{"formula": "clean (001)-oriented monoclinic HfO2 surface", "case": "surface Hf atom (bonded to 6 O; 0.9 Å below the adsorbate-free surface's top heavy atom) beside reacted H2S (split into SH (on Hf) and H (on O)), θ = 0.95 nm⁻²", "xc": "HSE06 ΔSCF on r²SCAN+rVV10 geometries", "remark": "its lab check passed, but had no case like this; the surface is metastable, as it has a lower form; other products may be lower; less sure for a transition metal in a compound", "binding energy offset of the hafnium 4f7/2 photoemission peak from the substrate's own peak [eV]": 0.06}